Simulation summary

We ran r²SCAN on PdSe [#84] and found that its theoretical band gap is 0.00 eV. Measurements on PdSe (P42/m) find a band gap of 0.2 eV (thermal gap).
When V3Zn [Cmmm] is calculated with r²SCAN, the shear modulus is 47 GPa and the Young's modulus is 126 GPa.
When the (001) Ti5Sn surface [#11] is calculated with r²SCAN, the work function is 4.16 eV.
We ran r2SCAN+rVV10 on LiCaAs [#62] and found that its density is 3.34 g/cm³, its energy above competing phases is -85 meV/atom and its cohesive energy is 3.54 eV/atom.
We ran the RPA on the bulk modulus (on r2SCAN's orbitals) on RbSr(CO3)F [#187] and found that its bulk modulus by the RPA is 50 GPa.
We ran r²SCAN on Ni3Cu [#139] and found that its largest atomic moment is 0.76 μB, its magnetisation is 0.53 T, its size of the spin polarisation at Fermi level is 63 % and its lead of parallel spins over the best other order is 56 meV per magnetic atom.
When the (100) Ca4Ni2RhC5 surface [#12] (non-spin-polarized) is calculated with r²SCAN, the work function is 2.01 eV.
When V3Co3Ga2 [Pn-3m] is calculated with r²SCAN, the density is 8.08 g/cm³, the energy above competing phases is 51 meV/atom, the cohesive energy is 4.49 eV/atom and the states at Fermi level is 0.52 per eV per atom.